Simulation summary

Within mBEEF, Pt4Cu3Ag2 [Imm2] (on the lattice of Rh4Cu3Ag2) is found to have a N(E) within ~0.2 eV of E_F of 0.660 states/eV per atom.

In experiments on unstrained O2 (α, C2/m), the density is 1.53 g/cm³ (crystallographic). Within rVV10, α-oxygen (O) (-1.5% biaxial strain in the (100) plane) is found to have a lattice parameter a of 5.843 Å, a lattice parameter b of 3.301 Å, a length of lattice vector c of 4.176 Å, a mass density of 1.557 g/cm3, a mean NN distance of 1.228 Å and a minimum first-shell distance around O of 1.228 Å.

hexagonal VPd3 [P63/mmc, no. 194] (+1.5% biaxial strain in the (0001) plane, other dimensions held) was studied in PBEsol+DMFT, where its maximum long-time d-shell magnetic moment in the paramagnetic phase equals 1.466 μB, its largest instantaneous d-electron local moment equals 2.345 μB and its ratio of the quasiparticle effective mass to the band mass equals 2.299.

rhombohedral Mg2LaWO6 [R3, no. 146] was studied in DFT (PBEsol), where its heat of formation equals -2.72 eV per atom.

Within PET-OMat-S (machine-learned potential), CdIrNiGa [F-43m] (remark: without LO-TO splitting) is found to have an ω_max(Γ) of 193 cm⁻¹.

Within mBEEF, Sc2Cu2Al2InSn [Cmmm] (+2.25% biaxial strain in the (100) plane) is found to have a N(E) within ~0.2 eV of E_F of 0.424 states/eV per atom.

Within HISS, rhombohedral Pt2RuAl4 [R3m, no. 160] (remark: doubtful: the average over energy may be far from the value at the Fermi level itself, and can even change the other way) is found to have a N(E) within ~0.2 eV of E_F of 0.305 states/eV per atom.

Within vdW-DF2, cubic Sc2Ru6B [Fm-3m, no. 225] is found to have a calculated E_g of 0.00 eV.

orthorhombic MnAsSiO [Pmma, no. 51] was studied in DFT (PBEsol) (remark: not the ground state), where its average volume per atom equals 13.6 Å^3/atom.

orthorhombic V11Mn [Immm, no. 71] was studied in DFT (r2SCAN), where its average volume per atom equals 13.0 Å^3/atom.

Within WC, tetragonal PbCdSn2Te4 [I4/mmm, no. 139] is found to have a calculated E_g of 0.00 eV.

Rh3Ni3Ru2Al8 [P4/mmm] (+1% biaxial strain in the (001) plane) was studied in DFT (LDA), where its calculated E_g equals 0.00 eV.

Within RPA@PBEsol, Co [Im-3m] (remark: doubtful: it includes the strain energy of another functional's geometry) is found to have an energy per atom referenced to the Pm-3n structure of -14.98 meV per atom.

Within rSCAN, hexagonal Ti3Pd3Si2Ge [P-6, no. 174] is found to have a N(E) within ~0.2 eV of E_F of 0.498 states/eV per atom.

Within MACE-MPA-0 (machine-learned potential), 3R-calcium digermanide is found to have an average volume per atom of 24.0 Å^3/atom.

tetragonal RhCuAl2 [P4/mmm, no. 123] was studied in hybrid DFT (HSE06), where its average volume per atom equals 13.2 Å^3/atom.